compound, symmetry, system, functional, remark, solution energy (against bulk Cu and N2) [eV]
Ta5N6, P63/mcm, Cu-on-N substitution (Cu_N), optB86b-vdW on r2SCAN geometries, not checked against measurements, 3.68